According to ωB97M-V/SMD//B3LYP-D4, the aqueous cleavage of the Si-O bond of Si(OH)F2-OSiH3 (a cluster model of SiO2) by water (6 further explicit waters, in pure water, associative path) (remark: this method missed its lab check) has an electronic energy of the exit-channel complex relative to the separated-reactant asymptote of -39.2 kJ mol⁻¹. At the ωB97M-V/SMD//B3LYP-D4 level, the aqueous reaction In(OH)2(H2O)-OSi(OH)3 + HCl (In–O cleavage, In silicate cluster model) (3 more waters included explicitly, 1 mol dm⁻³ etchant with its components already associated, metal first takes up the new ligand) (remark: this method missed its lab check; includes the metal's uptake of water; the metal may hold too few waters; forms with a further bridge, which can be much lower, were left out) shows an electronic energy of the exit-channel complex relative to the separated-reactant asymptote of -144.5 kJ mol⁻¹. At the ωB97M-V/SMD//B3LYP-D4 level, the aqueous In(OH)2(H2O)-AsH2 + HBr reaction (In–As cleavage, InAs cluster model) (3 more waters included explicitly, 1 mol dm⁻³ etchant with its components already associated, metal first takes up the new ligand) (remark: this method missed its lab check; includes the metal's uptake of water; the metal may hold too few waters) shows an electronic energy of the exit-channel complex relative to the separated-reactant asymptote of -76.9 kJ mol⁻¹.